compound  space group  case  theory  remark  E − E(most stable terrace site) [eV]
cubic W (tungsten)  Im-3m, no. 229  adsorbed F* on the (110) facet, F adsorbed in the middle of the terrace on unreconstructed vicinal (5 4 -1), binding to 3 terrace W, 11.6 Å wide terraces, one F every 8.2 Å along the [1-11] step direction  DFT (PBEsol)  not checked against measurements  0.07
cubic TiN (titanium nitride)  Fm-3m, no. 225  adsorbed C* on the (100) facet, C adsorbed in the middle of the terrace on unreconstructed vicinal (501), binding to 1 terrace N, 10.5 Å wide terraces, one C every 8.4 Å along the [010] step direction  RPBE on rescaled PBEsol geometries  not checked against measurements; a single point with large forces left, so relaxing it would change the energy; the surface rearranges with the guest at the step, so a lower structure may exist  0.00
Rh  Fm-3m  adsorbed atomic Cl on the (111) surface, unreconstructed, with the B step (close-packed, with a triangular microfacet), on the vicinal (332) surface with terraces 12.3 Å wide, one Cl per 8.0 Å of step, with Cl at the step, bonded to 2 Rh of the step's edge  DFT (PBEsol)  not checked against measurements  -0.19
Cu  Fm-3m  adsorbed atomic Br on the (111) surface, unreconstructed, with the B step (close-packed, with a triangular microfacet), on the vicinal (332) surface with terraces 11.7 Å wide, one Br per 7.6 Å of step, with Br in the terrace's middle, bonded to 2 Cu of the terrace  DFT (PBEsol)  not checked against measurements  0.09